r²SCAN run on La2SbH3 in C2/m, (20-1) surface finished: surface energy = 0.5 J/m²
r2SCAN+rVV10 run on Co3Pt7 in P4/mmm finished: density = 18.33 g/cm³, energy above competing phases = 6 meV/atom, cohesive energy = 5.92 eV/atom, states at Fermi level = 0.67 per eV per atom
r²SCAN run on HfIr3 in Pm-3m, dilute Cu solute finished: heat of solution of Cu = 0.20 eV, heat of solution of Cu at saturation = 0.20 eV, change of volume by one atom of Cu = -1.5 Å³, excess of the heat at saturation over that from the element = 0.00 eV
r²SCAN run on AgZn2InO4 in I-42m finished: bulk modulus = 122 GPa